Computed values

The (001) surface of Br4I2K2Ti in C2/m, no. 12 (18.7 Å thick) was studied in MS0 (remark: doubtful: it includes the strain energy of another functional's geometry), where its surface energy equals 0.1 J/m².
Within optB86b-vdW, the (10-10) surface of Al5NiSc3 in P-62m, no. 189 (17.3 Å thick) is found to have a density of states within about 0.2 eV of the Fermi level of 0.602 states/eV per atom.
Within HSEsol, C_B in BHf4In2N in P-3m1, no. 164 (1-in-4 replacement) is found to have a density of states within about 0.4 eV of the Fermi level of 0.272 states/eV per atom.
Within WC, a film with its surfaces parallel to the (001) planes of GePt4Y (around 14 Å in thickness, indices relative to the ordered structure's axes, outermost Y exchanged for Sc) is found to have a density of states within about 0.2 eV of the Fermi level of 0.442 states/eV per atom.